DFT results

Formula; Case; Functional; Remark; Smallest bond length d(Al–O) [Å]; d_max(Al–O) [Å]; Length of the Al-N bond to the adsorbed species [Å]
OH-terminated amorphous Al2O3 (7.2 OH nm⁻²); "surface Al atom (bonded to 5 O, and to N of the adsorbate; 1.8 Å below the adsorbate-free surface's top heavy atom) beside intact adsorbed SiH2(NMe2)2, θ = 0.90 nm⁻²"; r²SCAN+rVV10; "one small patch, and a learned potential made the glass; the surface is metastable, as it has a lower form"; 1.83; 2.22; 2.08